Simulation summary

HfSnO4 (space group P-4m2), at 6 GPa | DFT (PBEsol) | volume: 10.9 A^3/atom
HgPbBaO2Br2 (space group Cm) | MACE-MPA-0+D3(BJ) (machine-learned potential) | volume: 25.2 A^3/atom